DFT results

Compound	Case	Functional	Remark	Net s spin on the atom (in its PAW sphere) [electrons]	Net p spin on the atom (in its PAW sphere) [electrons]	Net d spin on the atom (in its PAW sphere) [electrons]
low-density a-InGaZnO4 (ρ = 5.24 g/cm³)	Ga atom (neighbours O at 1.84, 1.85 and 1.85 Å; H at 1.67 Å; nearest metal Zn at 2.86 Å; 1.67 Å from the defect) at an O vacancy holding one H (charge 0; as H on metal; the missing O was bonded to 2 Ga and 1 Zn; nearest metals Ga at 2.1 Å, Ga at 2.5 Å, Zn at 2.7 Å, Ga at 3.4 Å and In at 3.4 Å)	LAK on r2SCAN geometries	a learned potential made the glass; this form is never the stable one in HSE06	0.016	0.022	0.003